DFT results

With HSE06 hybrid DFT, we obtain for La5As2O10Cl [C2/m] a calculated E_g (direct) of 4.58 eV and a calculated band gap with SOC of 4.54 eV.

With r2SCAN meta-GGA, we obtain for orthorhombic BaYb2O4 [Pnma] a ratio of bulk modulus to shear modulus of 1.96, a speed of sound (longitudinal) of 5.02 km s⁻¹, a v_t of 2.77 km s⁻¹, an average acoustic velocity of 3.08 km s⁻¹, a Θ_D of 372 K and a κ_min of 0.97 W m-1 K-1.

With r2SCAN meta-GGA, we obtain for Mn2WSi [Fm-3m] a lightness (L*) of 83, a CIELAB red-green coordinate a* of -2, a CIELAB yellow-blue coordinate b* of -2 and a colour coordinate C* (CIELAB) of 3.

Calculations on SrLa2F8 [Cm] with r2SCAN meta-GGA yield a mean atomic volume of 15.4 A^3/atom.

Calculations on tetragonal BaPdIn5 [P4/mmm] with r2SCAN meta-GGA yield an average atomic basin volume of barium from Bader analysis of 25.5 Å^3, an average atomic basin volume of palladium from Bader analysis of 22.9 Å^3 and an average atomic basin volume of indium from Bader analysis of 27.5 Å^3.

Calculations on rhombohedral Sc4Pt2Ga [R-3m] with r2SCAN meta-GGA yield a bulk resistivity times mean free path along the axis where the product is largest of 24.9 ×10⁻¹⁶ Ω m².

With r2SCAN meta-GGA, we obtain for tetragonal ScZrRh2 [P4/mmm] a B_0 of 162 GPa.

With r2SCAN meta-GGA, we obtain for orthorhombic HfZr5Zn6 [Cmmm] a ΔH_f of -0.31 eV/atom.